With DFT-PBEsol, we obtain for a (010)-oriented surface of CrRh₂ [#63] (13.7 Å thick film) a surface formation energy of 3.15 J/m2. With DFT (LDA), we obtain for CaIr₄Zn₈ [#139] (remark: doubtful: it includes the strain energy of another functional's geometry) a formation energy of -0.28 eV per atom. With DFT (r2SCAN), we obtain for the point defect O_{N} in Hf₂ZrN [#65] (site fraction 1/9) a density of electronic states g(E) within roughly 0.4 eV on either side of the Fermi level of 0.473 states/eV per atom. Calculations on a (100)-oriented surface of Zr₅Cu₂Al [#139] (8.6 Å thick film) with DFT-PBEsol yield an E_vac − EF of 3.76 eV. With DFT-PBEsol, we obtain for a (101̄0)-oriented surface of Fe₂Ge [#189] (5.7 Å thick film) an E_vac − EF of 4.75 eV. Calculations on a (110)-oriented surface of SrLa₄Ag₅ [#123] (5.3 Å thick film) with HISS yield a calculated energy band gap of 0.00 eV. With DFT-PBEsol, we obtain for a (110)-oriented surface of MoPt₅Cu₄ [#123] (5.8 Å thick film) a surface formation energy of 2.35 J/m2. With PET-MAD-S 1.6 (machine-learned potential), we obtain for a neutral In-on-As antisite (site 2 of 2) in In6N3PAs2 [Cm] (36-atom cell, from the pure elements) a ΔEf of 2.00 eV. Calculations on the point defect Al_{Ga} in Sc₃Rh₄Ga [#166] (site fraction 1/4) with DFT-PBEsol yield a density of electronic states g(E) within roughly 0.4 eV on either side of the Fermi level of 0.329 states/eV per atom. With hybrid DFT (HSE06), we obtain for the point defect F_{O} in Y₂Sc₆O [#225] (site fraction 1/4) a density of electronic states g(E) within roughly 0.4 eV on either side of the Fermi level of 1.164 states/eV per atom. Calculations on Ca substituting for Mg in Li2MgCl4 [Cmmm] (1 in 4) with PET-OMat-S+D3(BJ) (machine-learned potential) yield a substitution energy E_sub of -1.26 eV. Calculations on LiAgMn₂Zr₂S₈ [#44] with DFT (LDA) (remark: not the ground state) yield a net spin moment of 0.56 μ_B/atom. Calculations on the point defect Ru_{Sr} in tetragonal SrTiO₃ (site fraction 1/8) with HSEsol yield a calculated energy of the lowest unoccupied state relative to the highest occupied state of 2.065 eV, a cell spin magnetic moment of 4 μ_B and a largest on-site spin moment of 3.052 μ_B. Calculations on the point defect Mo_{W}× in ordered Ta₃W₀.₅Mo₀.₅ [#139] (simulation box of 32 atoms) with HSEsol yield a density of electronic states g(E) within roughly 0.4 eV on either side of the Fermi level of 0.899 states/eV per atom. With r²SCAN+D3(BJ)-ATM+SOC, we obtain for the point defect Cl_{S} (site 6 of 6) in Mo₃ReS₆Te₂ [#1] (site fraction 1/12) (remark: doubtful: it includes the strain energy of another functional's geometry) a substitution energy E_sub of 0.65 eV. Calculations on CuNbO₃ [#148] with evGW@r²SCAN yield a calculated energy band gap of 2.13 eV. Experimentally, CuNbO3 (C2/m) has a band gap of 2.0 eV (approximate value). Calculations on Sc₄TiIr₅ [#123] with DFT (LDA) (remark: doubtful) yield a density of electronic states g(E) within roughly 0.2 eV on either side of the Fermi level of 0.444 states/eV per atom. Calculations on the point defect V_{Ba}× (site 2 of 2) in Ba₃MgFe₂O₉ [#164] (simulation box of 30 atoms) with hybrid DFT (HSE06) (remark: doubtful) yield a cell spin magnetic moment of 2 μ_B. Calculations on a neutral Cu-on-B antisite in CuB2SnO6 [P-1] (30-atom cell) with r²SCAN+rVV10 yield a cell spin magnetic moment of 3 μ_B and a largest on-site spin moment of 0.747 μ_B. Calculations on CaAg₂SnS₄ [#121] with optB88-vdW yield a directional harmonic mean hole mass ⟨1/mh*⟩⁻¹ of 0.550 m₀. Calculations on Ti₄Fe₃Pd [#123] with DFT-PBEsol yield an a of 4.186 angstrom, a unit cell dimension c of 6.019 angstrom, a mass density of 7.330 g/cm^3, a mean nearest-neighbour distance of 2.559 angstrom and an average distance from Fe to its 8 nearest neighbors of 2.565 angstrom. Calculations on Cd substituting for Tl in CsTlCl2 [R3m] (14.3% Cd) with DFT-PBEsol yield a cell spin magnetic moment of 1 μ_B and a largest on-site spin moment of 0.386 μ_B. Calculations on a (112̄0)-oriented surface of In₅NP₂Sb₂ [#160] (4.2 Å thick film) with DFT (r2SCAN) yield a surface formation energy of 0.28 J/m2. With DFT-PBEsol, we obtain for the point defect Sn_{As} in Pt₅NiAs [#47] (site fraction 1/4) an a of 3.837 angstrom, a unit cell dimension b of 3.846 angstrom, a unit cell dimension c of 7.340 angstrom, an average distance from the impurity site to the 8 nearest atoms of 2.647 angstrom and a per-atom volume change ΔV/V0 of 1.887 %. With hybrid DFT (HSE06), we obtain for a neutral Ru interstitial in Zr2RuGe2 [P4/mbm] (30-atom cell, from the pure elements) (remark: doubtful: it includes the strain energy of another functional's geometry) a ΔEf of 1.22 eV. With hybrid DFT (HSE06), we obtain for the point defect V_{N}× (site 5 of 5) in Hf₃Zr₃CN₅ [#156] (vs. pure elements, 36 atoms/cell) (remark: doubtful: it includes the strain energy of another functional's geometry) a ΔEf of 3.10 eV. With OFR2, we obtain for a (100)-oriented surface of NaMg₂AlS₄ [#121] (15.0 Å thick film) an E_vac − E_VBM of 5.87 eV. Calculations on GeO [Pca21] with r²SCAN+rVV10 yield an atomic volume of 15.7 Å3/atom. Calculations on the (010) surface of Mg2Cd2ZnS5 [Cm] (4.0 Å film) with DFT-PBEsol yield an E_vac − E_VBM of 6.30 eV. Calculations on the point defect Vac_{C}× in TiVCSi [#25] (vs. pure elements, 32 atoms/cell) with DFT (r2SCAN) yield a ΔEf of 1.41 eV. Calculations on a (101̄0)-oriented surface of RuAl₆Si₂ [#189] (11.7 Å thick film) with WC (remark: doubtful: it includes the strain energy of another functional's geometry) yield a surface formation energy of 1.06 J/m2. Calculations on the (010) surface of Ni7Zn3 [C2/m] (3.6 Å film) with hybrid DFT (HSE06) (remark: doubtful: the cells may be in different spin or electronic states, so their differences needn't come from the stated change) yield a density of electronic states g(E) within roughly 0.2 eV on either side of the Fermi level of 0.169 states/eV per atom, a near-EF spin polarization of 29.11 % and a largest on-site spin moment of 1.015 μ_B.